Relaxed structures from a DFT study of Sb at the Σ13 (320)[001] symmetric tilt grain boundary in fcc Cu

They can include metastable forms and reference structures, such as a clean host or a free molecule. Learned potentials proposed many of the starting structures, and made any amorphous part.

A periodic cell (Cu149Sb), relaxed in r2SCAN with the first 24 atoms held:
150
Lattice="5.3635 6.4461 0 -5.3635 6.4461 0 0 0 25.2424" pbc="T T T"
Cu -1.787 2.502 0
Cu 1.788 2.502 0
Cu -3.575 6.273 0
Cu 0 6.273 0
Cu 3.576 6.273 0
Cu 0 8.948 0
Cu -1.787 4.928 1.133
Cu 1.788 4.928 1.133
Cu 0 11.374 1.133
Cu 0 1.008 1.271
Cu -1.787 7.453 1.271
Cu 1.788 7.454 1.271
Cu 0 3.432 1.736
Cu -1.787 9.878 1.736
Cu 1.788 9.878 1.736
Cu 0 3.432 23.506
Cu -1.787 9.878 23.506
Cu 1.788 9.878 23.506
Cu 0 1.008 23.971
Cu -1.787 7.453 23.971
Cu 1.788 7.454 23.971
Cu -1.787 4.928 24.109
Cu 1.788 4.928 24.109
Cu 0 11.374 24.109
Cu -3.576 5.951 2.444
Cu 0.001 5.954 2.444
Cu 3.576 5.954 2.443
Cu -3.576 8.451 2.704
Cu -0.001 8.451 2.705
Cu 3.577 8.451 2.705
Cu -1.784 4.426 3.427
Cu 1.788 4.43 3.428
Cu -0.003 10.873 3.428
Cu 0.003 0.508 3.801
Cu -1.79 6.955 3.801
Cu 1.789 6.959 3.804
Cu 0.004 2.96 4.267
Cu -1.792 9.407 4.267
Cu 1.788 9.405 4.263
Cu -3.574 5.433 4.866
Cu 0.001 5.446 4.865
Cu 3.575 5.446 4.865
Cu -3.575 7.934 5.24
Cu -0.009 7.938 5.238
Cu 3.585 7.938 5.238
Cu -1.781 3.947 5.831
Cu 1.788 3.954 5.833
Cu -0.006 10.393 5.831
Cu -1.796 6.428 6.286
Cu 1.788 6.447 6.286
Cu 0.009 12.875 6.287
Cu 0.014 2.475 6.737
Cu -1.801 8.921 6.737
Cu 1.788 8.922 6.714
Cu -3.575 4.918 7.34
Cu 0.004 4.945 7.323
Cu 3.573 4.944 7.323
Cu -3.576 7.413 7.715
Cu -0.023 7.428 7.706
Cu 3.598 7.428 7.706
Cu -1.76 3.466 8.283
Cu 1.788 3.469 8.293
Cu -0.026 9.911 8.282
Cu -1.789 5.906 8.787
Cu 1.788 5.929 8.763
Cu 0.002 12.35 8.788
Cu 1.789 8.449 9.077
Cu 0.035 1.99 9.165
Cu -1.823 8.437 9.164
Cu 0.05 4.459 9.847
Cu 3.526 4.459 9.848
Cu -3.575 4.423 9.865
Cu -0.03 6.92 10.15
Cu -3.575 6.902 10.166
Cu 3.606 6.919 10.15
Cu -1.648 3.061 10.765
Cu -0.139 9.508 10.764
Cu 1.787 2.98 10.86
Cu -1.793 5.417 11.344
Cu 0.006 11.862 11.345
Cu 1.787 5.363 11.373
Cu 0.018 1.479 11.502
Cu -1.806 7.927 11.501
Sb 1.787 8.103 11.584
Cu -0.006 3.871 12.649
Cu -3.574 6.597 12.641
Cu -1.784 10.318 12.646
Cu -0.036 6.49 12.674
Cu 3.611 6.489 12.674
Cu 1.789 10.482 12.716
Cu -0.011 1.459 13.779
Cu -1.776 7.907 13.778
Cu 1.787 5.311 13.933
Cu -1.803 5.374 13.936
Cu 0.016 11.821 13.936
Cu 1.788 7.771 13.954
Cu -1.806 2.938 14.426
Cu 1.788 2.924 14.391
Cu 0.02 9.385 14.424
Cu -0.055 6.847 15.145
Cu 3.63 6.847 15.145
Cu -3.574 6.877 15.102
Cu -3.574 4.378 15.397
Cu -0.012 4.365 15.368
Cu 3.587 4.365 15.365
Cu 0.009 1.953 16.092
Cu -1.796 8.4 16.092
Cu 1.789 8.407 16.162
Cu -1.812 5.866 16.495
Cu 1.788 5.886 16.45
Cu 0.025 12.313 16.495
Cu 1.788 3.437 16.926
Cu -1.779 3.426 16.952
Cu -0.009 9.872 16.951
Cu -3.575 7.395 17.538
Cu -0.014 7.398 17.554
Cu 3.59 7.398 17.554
Cu -3.576 4.887 17.933
Cu 0.005 4.908 17.902
Cu 3.57 4.909 17.902
Cu 0.009 2.45 18.507
Cu -1.796 8.897 18.507
Cu 1.788 8.896 18.537
Cu 1.787 6.413 18.949
Cu -1.793 6.408 18.967
Cu 0.006 12.855 18.967
Cu -1.776 3.923 19.411
Cu 1.788 3.927 19.401
Cu -0.012 10.37 19.411
Cu -3.575 7.916 20.007
Cu -0.004 7.918 20.013
Cu 3.582 7.917 20.012
Cu -3.575 5.418 20.383
Cu 0.004 5.424 20.372
Cu 3.572 5.425 20.373
Cu 0.005 2.944 20.978
Cu -1.792 9.39 20.977
Cu 1.789 9.393 20.982
Cu 0.001 0.497 21.445
Cu -1.789 6.943 21.445
Cu 1.788 6.944 21.439
Cu -1.783 4.417 21.814
Cu 1.788 4.419 21.812
Cu -0.005 10.864 21.814
Cu -3.575 8.444 22.54
Cu 0 8.445 22.539
Cu 3.575 8.444 22.539
Cu -3.576 5.946 22.801
Cu 0.001 5.948 22.798
Cu 3.575 5.949 22.799

A slab (Cu150Sb), relaxed in r2SCAN with the first 24 atoms held:
151
Lattice="5.3635 6.4461 0 -5.3635 6.4461 0 0 0 37.28" pbc="T T F"
Cu 0.001 3.443 16.398
Cu -1.787 9.889 16.398
Cu 1.788 9.889 16.398
Cu 0.001 1.024 16.873
Cu -1.787 7.47 16.873
Cu 1.788 7.47 16.873
Cu -1.787 4.942 17.011
Cu 1.788 4.942 17.011
Cu 0.001 11.388 17.011
Cu -1.787 2.52 18.138
Cu 1.788 2.519 18.138
Cu -3.575 6.287 18.144
Cu 0.001 6.287 18.144
Cu 3.576 6.287 18.144
Cu 0.001 8.966 18.138
Cu -1.787 4.937 19.281
Cu 1.788 4.937 19.281
Cu 0.001 11.383 19.281
Cu 0.001 1.023 19.424
Cu -1.787 7.469 19.424
Cu 1.788 7.469 19.424
Cu 0.001 3.444 19.907
Cu -1.787 9.89 19.907
Cu 1.788 9.89 19.907
Sb -1.784 10.415 5.644
Cu -0.025 1.477 6.496
Cu -1.785 7.919 6.455
Cu 1.818 7.923 6.495
Cu -1.785 5.476 6.946
Cu 1.79 5.464 6.88
Cu 0.003 11.91 6.88
Cu 1.759 2.974 7.319
Cu 0.034 9.419 7.32
Cu -1.785 2.986 7.368
Cu -3.585 6.929 7.821
Cu 0.014 6.929 7.821
Cu 3.578 6.947 7.851
Cu -3.57 4.457 8.295
Cu -0.001 4.458 8.295
Cu 3.578 4.47 8.355
Cu 0.011 2 8.854
Cu -1.786 8.44 8.858
Cu 1.782 8.446 8.854
Cu -1.786 5.969 9.34
Cu 1.78 5.958 9.346
Cu 0.012 12.404 9.346
Cu -1.786 3.481 9.828
Cu 1.778 3.475 9.819
Cu 0.013 9.92 9.819
Cu 3.577 7.444 10.344
Cu -3.572 7.456 10.343
Cu 0 7.455 10.344
Cu -3.568 4.966 10.801
Cu -0.004 4.966 10.8
Cu 3.577 4.958 10.8
Cu -0.004 2.482 11.336
Cu -1.786 8.939 11.327
Cu 1.794 8.928 11.336
Cu 0.006 0.013 11.825
Cu -1.786 6.463 11.819
Cu 1.785 6.459 11.824
Cu -1.787 3.962 12.288
Cu 1.783 3.964 12.281
Cu 0.008 10.41 12.281
Cu 3.577 7.945 12.85
Cu -3.573 7.952 12.848
Cu 0 7.952 12.848
Cu -3.571 5.461 13.263
Cu -0.002 5.462 13.264
Cu 3.577 5.464 13.256
Cu 0 2.97 13.835
Cu -1.786 9.422 13.828
Cu 1.79 9.416 13.835
Cu 0.004 0.527 14.323
Cu -1.788 6.974 14.32
Cu 1.786 6.973 14.323
Cu -1.787 4.439 14.706
Cu 1.79 4.442 14.701
Cu 0 10.888 14.701
Cu -3.573 8.465 15.408
Cu -0.001 8.465 15.409
Cu 3.576 8.46 15.409
Cu -3.575 5.968 15.693
Cu -0.001 5.968 15.694
Cu 3.576 5.967 15.69
Cu -3.575 5.969 20.595
Cu 0 5.969 20.596
Cu 3.576 5.968 20.596
Cu -3.575 8.464 20.884
Cu 0 8.464 20.884
Cu 3.576 8.463 20.881
Cu -1.786 4.443 21.592
Cu 1.789 4.443 21.594
Cu 0.001 10.889 21.593
Cu 0.001 0.528 21.972
Cu -1.787 6.975 21.973
Cu 1.789 6.974 21.972
Cu 0.001 2.974 22.459
Cu -1.787 9.421 22.461
Cu 1.79 9.42 22.459
Cu -3.574 5.465 23.027
Cu 0.001 5.465 23.028
Cu 3.577 5.464 23.028
Cu -3.574 7.954 23.444
Cu 0.002 7.954 23.444
Cu 3.577 7.954 23.443
Cu -1.787 3.967 24.016
Cu 1.789 3.967 24.016
Cu 0.001 10.413 24.016
Cu 0.001 0.017 24.469
Cu -1.787 6.463 24.47
Cu 1.789 6.463 24.469
Cu 0.001 2.49 24.96
Cu -1.787 8.936 24.96
Cu 1.789 8.936 24.959
Cu -3.575 4.968 25.486
Cu 0.001 4.968 25.486
Cu 3.577 4.968 25.487
Cu -3.575 7.457 25.946
Cu 0.001 7.457 25.946
Cu 3.577 7.457 25.945
Cu -1.787 3.481 26.483
Cu 1.789 3.481 26.483
Cu 0.002 9.927 26.482
Cu -1.787 5.966 26.953
Cu 1.79 5.966 26.953
Cu 0.002 12.412 26.953
Cu 0.002 2.007 27.442
Cu -1.786 8.454 27.442
Cu 1.79 8.453 27.442
Cu -3.574 4.478 27.95
Cu 0.002 4.478 27.95
Cu 3.578 4.478 27.95
Cu -3.574 6.975 28.416
Cu 0.002 6.975 28.416
Cu 3.578 6.975 28.416
Cu -1.785 2.979 29
Cu 1.79 2.979 29
Cu 0.003 9.424 28.999
Cu -1.786 5.464 29.464
Cu 1.79 5.465 29.464
Cu 0.002 11.911 29.464
Cu 0.002 1.512 29.917
Cu -1.786 7.958 29.916
Cu 1.79 7.958 29.916
Cu 0.003 3.994 30.352
Cu -1.785 10.44 30.352
Cu 1.79 10.44 30.352
Cu -3.574 6.473 30.773
Cu 0.002 6.473 30.772
Cu 3.578 6.473 30.773

A slab (Cu149Sb), relaxed in r2SCAN with the first 24 atoms held:
150
Lattice="5.3635 6.4461 0 -5.3635 6.4461 0 0 0 37.28" pbc="T T F"
Cu 0.001 3.443 16.398
Cu -1.787 9.889 16.398
Cu 1.788 9.889 16.398
Cu 0.001 1.024 16.873
Cu -1.787 7.47 16.873
Cu 1.788 7.47 16.873
Cu -1.787 4.942 17.011
Cu 1.788 4.942 17.011
Cu 0.001 11.388 17.011
Cu -1.787 2.52 18.138
Cu 1.788 2.519 18.138
Cu -3.575 6.287 18.144
Cu 0.001 6.287 18.144
Cu 3.576 6.287 18.144
Cu 0.001 8.966 18.138
Cu -1.787 4.937 19.281
Cu 1.788 4.937 19.281
Cu 0.001 11.383 19.281
Cu 0.001 1.023 19.424
Cu -1.787 7.469 19.424
Cu 1.788 7.469 19.424
Cu 0.001 3.444 19.907
Cu -1.787 9.89 19.907
Cu 1.788 9.89 19.907
Cu 0.002 1.497 6.509
Cu -1.786 7.944 6.511
Cu 1.79 7.945 6.51
Cu -1.786 5.476 6.94
Cu 1.79 5.476 6.941
Cu 0.002 11.922 6.939
Cu -1.785 2.987 7.36
Cu 1.79 2.987 7.36
Cu 0.002 9.434 7.359
Cu -3.574 6.945 7.829
Cu 0.002 6.946 7.83
Cu 3.578 6.945 7.829
Cu -3.574 4.457 8.282
Cu 0.002 4.457 8.284
Cu 3.578 4.457 8.282
Cu 0.002 2.007 8.866
Cu -1.786 8.453 8.867
Cu 1.79 8.453 8.867
Cu -1.786 5.962 9.347
Cu 1.79 5.962 9.347
Cu 0.002 12.408 9.347
Cu -1.786 3.486 9.824
Cu 1.789 3.486 9.825
Cu 0.002 9.932 9.825
Cu -3.575 7.45 10.346
Cu 3.577 7.45 10.347
Cu 0.002 7.45 10.348
Cu -3.574 4.963 10.797
Cu 0.001 4.964 10.799
Cu 3.577 4.963 10.798
Cu 0.001 2.487 11.334
Cu -1.787 8.933 11.334
Cu 1.789 8.934 11.334
Cu 0.001 0.013 11.824
Cu -1.787 6.459 11.823
Cu 1.789 6.459 11.823
Cu -1.787 3.963 12.284
Cu 1.789 3.963 12.284
Cu 0.001 10.41 12.285
Cu -3.575 7.951 12.85
Cu 3.577 7.951 12.85
Cu 0.001 7.951 12.851
Cu -3.574 5.461 13.259
Cu 0.001 5.461 13.261
Cu 3.577 5.461 13.259
Cu 0.001 2.971 13.835
Cu -1.786 9.418 13.834
Cu 1.789 9.418 13.834
Cu 0.001 0.526 14.32
Cu -1.787 6.973 14.319
Cu 1.789 6.973 14.319
Cu -1.786 4.44 14.703
Cu 1.79 4.44 14.704
Cu 0.002 10.887 14.703
Cu -3.575 8.463 15.411
Cu 0 8.464 15.412
Cu 3.576 8.463 15.411
Cu -3.574 5.968 15.691
Cu 0.001 5.968 15.693
Cu 3.576 5.968 15.692
Cu -3.574 5.969 20.596
Cu 0 5.968 20.6
Cu 3.575 5.969 20.596
Cu -3.574 8.464 20.881
Cu 0.001 8.464 20.889
Cu 3.576 8.463 20.882
Cu -1.785 4.442 21.593
Cu 1.788 4.442 21.592
Cu 0.001 10.887 21.594
Cu 0.001 0.529 21.971
Cu -1.786 6.976 21.974
Cu 1.787 6.975 21.973
Cu 0.001 2.973 22.458
Cu -1.787 9.421 22.461
Cu 1.79 9.421 22.46
Cu -3.573 5.464 23.026
Cu 0.002 5.465 23.035
Cu 3.577 5.464 23.025
Cu -3.573 7.956 23.441
Cu 3.577 7.955 23.441
Cu 0.002 7.956 23.451
Cu -1.784 3.967 24.015
Cu 1.788 3.967 24.015
Cu 0.002 10.412 24.016
Cu 0.002 0.017 24.463
Cu -1.788 6.464 24.468
Cu 1.792 6.464 24.468
Cu 0.002 2.49 24.961
Cu -1.786 8.938 24.965
Cu 1.79 8.939 24.965
Cu -3.574 4.967 25.482
Cu 0.002 4.969 25.495
Cu 3.578 4.968 25.482
Cu -3.573 7.457 25.942
Cu 3.577 7.458 25.941
Cu 0.002 7.449 25.956
Cu -1.785 3.484 26.485
Cu 1.789 3.483 26.485
Cu 0.002 9.928 26.486
Cu 0.002 12.413 26.945
Cu -1.784 5.959 26.955
Cu 1.788 5.959 26.955
Cu 0.002 2.01 27.439
Cu -1.783 8.447 27.444
Cu 1.788 8.447 27.444
Cu -3.566 4.477 27.952
Cu 0.002 4.47 27.964
Cu 3.571 4.476 27.952
Cu -3.568 6.97 28.405
Cu 0.003 6.963 28.433
Cu 3.573 6.97 28.405
Cu -1.797 2.963 29.002
Cu 1.803 2.963 29.002
Cu 0.003 9.431 28.976
Cu -1.786 5.461 29.47
Cu 1.792 5.46 29.471
Cu 0.003 11.915 29.45
Cu 0.003 1.515 29.898
Cu -1.779 7.968 29.939
Cu 1.786 7.967 29.939
Cu -1.771 10.448 30.349
Cu 1.779 10.448 30.349
Cu 0.002 3.963 30.375
Cu -3.596 6.483 30.768
Cu 3.602 6.483 30.768
Sb 0.003 6.474 31.199

A slab (Cu150Sb), relaxed in r2SCAN with the first 24 atoms held:
151
Lattice="5.3635 6.4461 0 -5.3635 6.4461 0 0 0 37.28" pbc="T T F"
Cu 0.001 3.443 16.398
Cu -1.787 9.889 16.398
Cu 1.788 9.889 16.398
Cu 0.001 1.024 16.873
Cu -1.787 7.47 16.873
Cu 1.788 7.47 16.873
Cu -1.787 4.942 17.011
Cu 1.788 4.942 17.011
Cu 0.001 11.388 17.011
Cu -1.787 2.52 18.138
Cu 1.788 2.519 18.138
Cu -3.575 6.287 18.144
Cu 0.001 6.287 18.144
Cu 3.576 6.287 18.144
Cu 0.001 8.966 18.138
Cu -1.787 4.937 19.281
Cu 1.788 4.937 19.281
Cu 0.001 11.383 19.281
Cu 0.001 1.023 19.424
Cu -1.787 7.469 19.424
Cu 1.788 7.469 19.424
Cu 0.001 3.444 19.907
Cu -1.787 9.89 19.907
Cu 1.788 9.89 19.907
Sb -3.573 6.504 5.278
Cu -0.019 1.503 6.46
Cu 1.79 7.938 6.519
Cu -1.764 7.95 6.46
Cu -1.782 5.449 6.874
Cu 1.79 5.473 6.945
Cu -0.001 11.895 6.874
Cu 1.789 2.984 7.349
Cu -1.779 2.972 7.365
Cu -0.004 9.418 7.365
Cu 0.005 6.94 7.84
Cu 3.576 6.939 7.839
Cu -3.574 6.967 7.923
Cu 3.587 4.45 8.268
Cu -3.573 4.46 8.274
Cu -0.007 4.45 8.269
Cu -0.013 2.004 8.867
Cu -1.771 8.45 8.867
Cu 1.79 8.456 8.87
Cu -1.766 5.957 9.338
Cu -0.018 12.403 9.338
Cu 1.79 5.954 9.351
Cu -1.793 3.496 9.82
Cu 1.789 3.474 9.809
Cu 0.008 9.942 9.82
Cu 3.57 7.45 10.357
Cu -3.575 7.45 10.357
Cu 0.008 7.45 10.357
Cu -3.575 4.974 10.787
Cu 0.005 4.959 10.8
Cu 3.573 4.959 10.799
Cu -0.006 2.489 11.332
Cu -1.78 8.935 11.333
Cu 1.789 8.936 11.336
Cu -0.001 0.014 11.825
Cu -1.785 6.46 11.825
Cu 1.789 6.457 11.828
Cu -1.789 3.965 12.282
Cu 1.789 3.959 12.277
Cu 0.003 10.412 12.282
Cu -3.575 7.957 12.85
Cu 0.003 7.951 12.856
Cu 3.575 7.952 12.856
Cu -3.575 5.462 13.255
Cu 0.001 5.46 13.26
Cu 3.577 5.46 13.26
Cu -0.001 2.973 13.836
Cu -1.785 9.419 13.836
Cu 1.789 9.419 13.838
Cu 0.003 0.528 14.319
Cu -1.789 6.974 14.319
Cu 1.789 6.972 14.323
Cu -1.787 4.441 14.703
Cu 1.789 4.439 14.7
Cu 0.002 10.887 14.703
Cu -3.575 8.464 15.411
Cu -0.001 8.464 15.412
Cu 3.577 8.463 15.412
Cu -3.575 5.968 15.69
Cu -0.001 5.968 15.692
Cu 3.577 5.967 15.692
Cu -3.575 5.968 20.595
Cu 0 5.967 20.596
Cu 3.576 5.968 20.596
Cu -3.575 8.463 20.884
Cu 0.001 8.462 20.883
Cu 3.576 8.463 20.884
Cu -1.787 4.441 21.593
Cu 1.789 4.441 21.593
Cu 0.001 10.888 21.593
Cu 0.001 0.526 21.972
Cu -1.786 6.972 21.972
Cu 1.789 6.972 21.971
Cu 0.001 2.972 22.459
Cu -1.786 9.418 22.459
Cu 1.789 9.418 22.46
Cu -3.574 5.462 23.026
Cu 0.002 5.461 23.028
Cu 3.577 5.461 23.028
Cu -3.574 7.951 23.443
Cu 0.002 7.951 23.444
Cu 3.577 7.951 23.444
Cu -1.786 3.963 24.016
Cu 1.79 3.963 24.016
Cu 0.002 10.41 24.016
Cu 0.002 0.013 24.469
Cu -1.786 6.459 24.469
Cu 1.789 6.459 24.468
Cu 0.002 2.485 24.959
Cu -1.786 8.931 24.959
Cu 1.789 8.932 24.96
Cu -3.574 4.964 25.486
Cu 0.002 4.963 25.486
Cu 3.577 4.964 25.486
Cu -3.574 7.452 25.945
Cu 0.002 7.452 25.946
Cu 3.578 7.452 25.946
Cu -1.786 3.476 26.483
Cu 1.79 3.476 26.482
Cu 0.002 9.922 26.483
Cu -1.785 5.96 26.953
Cu 1.79 5.961 26.953
Cu 0.002 12.406 26.953
Cu 0.003 2.002 27.442
Cu -1.785 8.448 27.442
Cu 1.79 8.448 27.442
Cu -3.573 4.472 27.949
Cu 0.003 4.473 27.949
Cu 3.578 4.473 27.95
Cu -3.573 6.97 28.415
Cu 0.002 6.97 28.415
Cu 3.579 6.97 28.416
Cu -1.785 2.972 28.999
Cu 1.791 2.973 28.999
Cu 0.003 9.419 29
Cu -1.785 5.458 29.463
Cu 1.791 5.458 29.463
Cu 0.003 11.904 29.464
Cu 0.004 1.506 29.916
Cu -1.785 7.952 29.916
Cu 1.791 7.952 29.915
Cu 0.003 3.988 30.352
Cu -1.784 10.434 30.352
Cu 1.791 10.434 30.352
Cu -3.573 6.466 30.772
Cu 0.003 6.467 30.771
Cu 3.579 6.467 30.771

A slab (Cu149Sb), relaxed in r2SCAN with the first 24 atoms held:
150
Lattice="5.3635 6.4461 0 -5.3635 6.4461 0 0 0 37.28" pbc="T T F"
Cu 0.001 3.443 16.398
Cu -1.787 9.889 16.398
Cu 1.788 9.889 16.398
Cu 0.001 1.024 16.873
Cu -1.787 7.47 16.873
Cu 1.788 7.47 16.873
Cu -1.787 4.942 17.011
Cu 1.788 4.942 17.011
Cu 0.001 11.388 17.011
Cu -1.787 2.52 18.138
Cu 1.788 2.519 18.138
Cu -3.575 6.287 18.144
Cu 0.001 6.287 18.144
Cu 3.576 6.287 18.144
Cu 0.001 8.966 18.138
Cu -1.787 4.937 19.281
Cu 1.788 4.937 19.281
Cu 0.001 11.383 19.281
Cu 0.001 1.023 19.424
Cu -1.787 7.469 19.424
Cu 1.788 7.469 19.424
Cu 0.001 3.444 19.907
Cu -1.787 9.89 19.907
Cu 1.788 9.89 19.907
Cu 0.003 1.499 6.511
Cu -1.785 7.945 6.509
Cu 1.789 7.944 6.51
Cu -1.786 5.476 6.939
Cu 1.789 5.476 6.939
Cu 0.002 11.922 6.94
Cu -1.786 2.988 7.36
Cu 1.79 2.988 7.359
Cu 0.002 9.434 7.359
Cu -3.573 6.946 7.829
Cu 0.002 6.945 7.829
Cu 3.577 6.945 7.829
Cu -3.573 4.458 8.283
Cu 0.002 4.457 8.281
Cu 3.577 4.457 8.281
Cu 0.002 2.007 8.866
Cu -1.786 8.454 8.866
Cu 1.79 8.454 8.866
Cu -1.786 5.963 9.346
Cu 1.789 5.963 9.346
Cu 0.002 12.409 9.347
Cu -1.786 3.486 9.825
Cu 1.789 3.486 9.824
Cu 0.001 9.932 9.824
Cu -3.574 7.451 10.347
Cu 0.001 7.45 10.346
Cu 3.577 7.451 10.346
Cu -3.574 4.964 10.798
Cu 0.001 4.964 10.797
Cu 3.577 4.964 10.797
Cu 0.001 2.488 11.334
Cu -1.787 8.934 11.333
Cu 1.789 8.934 11.333
Cu 0.001 0.013 11.823
Cu -1.787 6.459 11.823
Cu 1.789 6.46 11.823
Cu -1.787 3.964 12.285
Cu 1.789 3.964 12.284
Cu 0 10.41 12.284
Cu 0.001 7.951 12.849
Cu 3.576 7.951 12.85
Cu -3.574 7.951 12.85
Cu -3.574 5.461 13.26
Cu 0.002 5.461 13.258
Cu 3.577 5.461 13.259
Cu 0.002 2.972 13.834
Cu -1.787 9.418 13.834
Cu 1.789 9.418 13.833
Cu 0.001 0.527 14.319
Cu -1.786 6.973 14.319
Cu 1.789 6.973 14.32
Cu -1.786 4.44 14.704
Cu 1.789 4.44 14.704
Cu 0.001 10.886 14.703
Cu -3.575 8.463 15.411
Cu 0.001 8.464 15.411
Cu 3.576 8.463 15.412
Cu -3.575 5.968 15.692
Cu 0.001 5.967 15.691
Cu 3.577 5.968 15.692
Cu -3.575 5.968 20.602
Cu 0 5.968 20.596
Cu 3.577 5.97 20.595
Cu -3.575 8.464 20.884
Cu 0.001 8.465 20.885
Cu 3.576 8.465 20.884
Cu -1.788 4.443 21.592
Cu 1.789 4.445 21.595
Cu 0.001 10.89 21.592
Cu 0 0.53 21.973
Cu -1.786 6.976 21.973
Cu 1.788 6.976 21.972
Cu 0.002 2.976 22.458
Cu -1.787 9.421 22.458
Cu 1.789 9.423 22.464
Cu -3.574 5.465 23.037
Cu 0.001 5.467 23.028
Cu 3.578 5.467 23.027
Cu -3.574 7.955 23.443
Cu 0.002 7.957 23.443
Cu 3.577 7.957 23.443
Cu -1.784 3.97 24.014
Cu 1.79 3.968 24.017
Cu 0 10.415 24.013
Cu 0.004 0.02 24.471
Cu -1.789 6.467 24.472
Cu 1.79 6.464 24.469
Cu 0.002 2.493 24.958
Cu -1.787 8.938 24.958
Cu 1.79 8.938 24.964
Cu -3.574 4.963 25.506
Cu 0 4.969 25.486
Cu 3.579 4.968 25.486
Cu 0.001 7.458 25.942
Cu 3.578 7.457 25.942
Cu -3.574 7.46 25.952
Cu -1.791 3.478 26.484
Cu 1.79 3.478 26.487
Cu 0.007 9.924 26.484
Cu 1.79 5.963 26.947
Cu -1.786 5.965 26.955
Cu 0.002 12.41 26.954
Cu -0.009 2.011 27.445
Cu 1.79 8.445 27.445
Cu -1.774 8.458 27.444
Cu 0.001 4.475 27.948
Cu 3.579 4.476 27.947
Cu -3.573 4.482 27.984
Cu -3.573 6.986 28.407
Cu 0.002 6.969 28.411
Cu 3.578 6.97 28.411
Cu -1.795 2.993 29.003
Cu 1.791 2.978 29.008
Cu 0.013 9.44 29.002
Cu -1.786 5.48 29.474
Cu 1.791 5.468 29.46
Cu 0.003 11.927 29.473
Cu -0.01 1.53 29.901
Cu 1.789 7.927 29.933
Cu -1.772 7.976 29.901
Cu 0.017 4.004 30.355
Cu -1.798 10.45 30.354
Cu -0.001 6.473 30.777
Cu 3.581 6.473 30.776
Cu -3.573 6.574 30.789
Sb 1.79 10.394 30.824
